Simulation summary

## ordered LiTa$_{0.5}$Nb$_{0.5}$O$_{3}$ in R$\bar{3}$, #148, (11$\bar{2}$0) facet, 7.8-Å-thick slab
PBE results
IP: 6.91 eV

## A15 W, (111) facet, 5.5-Å-thick slab
PBE results
E$_{vac}$ − E$_{F}$: 4.35 eV
observed: W (bcc, Im-3m): work function 4.39 eV (single crystal, (111) face)

## W2AlSi3 in P4mm, Sn substituting for Si (next to 4 Al, 1 Si and 5 W), 1 in 12
PET-MAD-S 1.6 (machine-learned potential) results
substitution energy: 1.87 eV

## In$_{2}$AlSb$_{2}$As in P3m1, #156, (11$\bar{2}$0) facet, 4.4-Å-thick slab
PBE results
IP: 4.83 eV

## Ni$_{2}$B in I4/mcm, #140, neutral vacant nickel site, 24 atoms per supercell
PBE results
density of states within about 0.4 eV of the Fermi energy: 0.639 states/eV per atom

## TaNbO$_{5}$ in Pmc2$_{1}$, #26, neutral antisite tantalum on the niobium sublattice, 28 atoms per supercell
PBEsol results
mean outward relaxation of the nearest neighbours around the defect: 0.002 Å
maximum host-atom displacement Δr$_{max}$: 0.019 Å

## ordered GeS$_{0.5}$Se$_{0.5}$ in Pmc2$_{1}$, #26, two-dimensional (2D) nanosheet, 1L
rev-vdW-DF2 results
directionally averaged hole effective mass (harmonic mean): 0.285 m₀

## BeGeAs2 in P3m1, (11-20) surface, 3.8 Å film
PBEsol results
EA: 4.20 eV

## Mg2CdZn3Se6 in P31m
PET-OMat-S (machine-learned potential) results
volume: 25.7 Å3/atom

## Bi2InSbS2Te4, neutral Bi-on-Te antisite (site 4 of 4) in a sheet, 20-atom cell
LAK results
remark: doubtful
EA: 4.81 eV

## RuNi in R$\bar{3}$m, #166, (10$\bar{1}$0) facet, 5.3-Å-thick slab
PBE results
density of states within about 0.2 eV of the Fermi energy: 2.002 states/eV per atom

## w-AlN, neutral nitrogen interstitial, 36 atoms per supercell
PBE results
calculated widest DOS gap near the Fermi level E$_{F}$: 1.962 eV
calculated occupied-unoccupied gap: 0.258 eV
observed: undoped AlN (wurtzite, P63mc): band gap 6.2 eV (298 K)